DFT results

Within PET-OMAD-S (machine-learned potential), PbGeSSe (space group R3m) (on the lattice of PbSnSSe) (remark: without LO-TO splitting) is found to have a highest optical phonon frequency at Γ of 200 cm^-1.

SnSiO4 (space group P21/c) (+2% uniaxial strain along [100]) was studied in PET-OMAD-S (machine-learned potential), where its volume per atom equals 9.9 Å^3/atom.

Within PET-OMat-S (machine-learned potential), MgCuPCl (space group P4/mmm) is found to have an elastic constant C11 of 55.56 GPa, an elastic constant C12 of 80.07 GPa, an elastic constant C13 of 43.17 GPa, an elastic constant C33 of 185.8 GPa and an elastic constant C44 of 40.12 GPa.

Mg3CdZn2Se6 (space group P3m1) (+1.12% shear strain between [1-100] and [0001]) was studied in DFT-PBE (remark: without LO-TO splitting), where its highest optical phonon frequency at Γ equals 314 cm^-1.

NbSiP (space group P4/nmm, No. 129) was studied in DFT-PBEsol, where its calculated band-gap energy equals 0.00 eV.

Within DFT-PBEsol, V2N (space group I41/amd, No. 141) ([110]–[001] shear strain: +2.25%) is found to have a calculated band-gap energy of 0.00 eV.

HfSn3O8 (space group P2/m) was studied in DFT-PBEsol, where its average Sn-site bond length (6 nearest neighbors) equals 2.073 Å.

Within MACE-MPA-0 (machine-learned potential), NiBi2 (space group P31m) is found to have a volume per atom of 24.8 Å^3/atom.

TaNbO5 (space group Pm) (+0.8% biaxial strain in the (001) plane) was studied in PET-OMAD-S (machine-learned potential), where its strain energy equals 2.372 meV atom⁻¹ and its mean biaxial stress (tension positive) equals 3.447 GPa.

WMoN2 (space group P3m1, No. 156) ((0001) in-plane biaxial strain of -1%) was studied in DFT-PBE, where its strain perpendicular to the (0001) plane equals 0.557 %.

Al2TaNbO8 (space group P2, No. 3) was studied in DFT-PBEsol, where its hole conductivity effective mass (directional harmonic mean) equals 1.548 m_e.

Within DFT-PBE, t-Te ((0001) in-plane biaxial strain of +1%) is found to have a strain energy of 0.429 meV atom⁻¹ and a mean biaxial stress (tension positive) of 0.222 GPa.

Mg2CdPb (space group F-43m) was studied in LAK, where its volume per atom equals 26.0 Å^3/atom.

Within MACE-MPA-0 (machine-learned potential), PdCrO2 (space group C2/m) is found to have a volume per atom of 12.0 Å^3/atom.

LaYAl2O6 (space group I-42m, No. 121) ((100) in-plane biaxial strain of +2%) was studied in DFT-PBEsol, where its unit-cell parameter c equals 7.689 Å, its density equals 5.859 g/cm^3, its mean nearest-neighbour (NN) spacing equals 2.008 Å, its minimum first-shell coordination distance d_min of O equals 1.898 Å, its longest O–neighbour distance in the first coordination sphere equals 1.925 Å and its strain perpendicular to the (100) plane equals -1.234 %.

Within DFT-r2SCAN, HfWO5 (space group Pmm2, No. 25) (remark: doubtful: it includes the strain energy of another functional's geometry) is found to have a formation energy from the elements of -2.82 eV/atom.

PbMg2I6 (space group R3m, No. 160) (under uniaxial strain of -1.6% in the [0001] direction) was studied in DFT (LDA), where its m_e* equals 0.47 m_e.

Within RPBE, Na6MnTe4 (space group P63mc) (spins alternating (0001) planes) is found to have a max. atomic spin moment m_s of 4.420 μ_B.

SrAl2ZrO6 (space group P4/mmm, No. 123) (at 2 GPa) was studied in MACE-MPA-0 (machine-learned potential), where its volume per atom equals 10.2 Å^3/atom.

Within DFT-PBEsol, NiSi (space group Pmmn, No. 59) is found to have a density of states N(E) averaged over approximately E_F ± 0.2 eV of 0.273 states/eV per atom, a mean Fermi velocity ⟨v_F⟩ of 5.899 10⁵ m/s and a relative energy E_rel (reference: P213 structure) of -42.90 meV atom⁻¹.

Within PET-OMAD-S (machine-learned potential), beta-Ge3N4 (space group P63/m, No. 176) ((0001) in-plane biaxial strain of -1.5%) is found to have a strain energy of 7.050 meV atom⁻¹ and a mean biaxial stress (tension positive) of -6.152 GPa.

Within DFT-PBE, Ta2Nb3N5 (space group P-6m2) (-0.75% biaxial strain in the (0001) plane) (remark: doubtful) is found to have a density of states N(E) averaged over approximately E_F ± 0.2 eV of 0.065 states/eV per atom.

PbSiP2 (space group P3m1, No. 156) was studied in PBE+D3(BJ), where its frequency of the lowest Γ-point optical mode (negative values denote imaginary frequencies) equals 56.78 cm^-1.

W3MoO8 (space group P-6m2) was studied in rVV10, where its formation energy from the elements equals -2.02 eV/atom.